First-principles data

When BaF₂ (space group No. 225) (CaF2 prototype, tensile axis ∥ [100], all other σij = 0) is calculated with r2SCAN, the length of the most stretched F–F bond at 12.5% tensile strain is 3.484 Å and the length of the most stretched F–F bond at 15% tensile strain is 3.562 Å.